First-principles data

* Si dangling bond back-bonded to three O atoms near the interface of SiO2 on the polar (0001) and (000-1) faces of 4H-SiC, 4.6 Å into the amorphous SiO2 from interface 1, the Si face, (0001), of 4H-SiC against SiO2, total charge 0, reaction: Si-F + H2O → Si-OH + HF: HSE06 (remark: one path at one site in one model; the bonds that change differ from those named; an end point may not be fully relaxed; not checked against measurements) forward barrier 1.58 eV, reverse barrier 1.21 eV, reaction energy (final less initial state) 0.36 eV
* sphalerite-type Al0.67Sc0.33N in which compensating vacancies account for 4.17% of the cation positions and 4.17% of the N positions, zero external stress, random alloy modelled by one Al30Sc16N46 SQS: r2SCAN lattice constant a 4.536 Å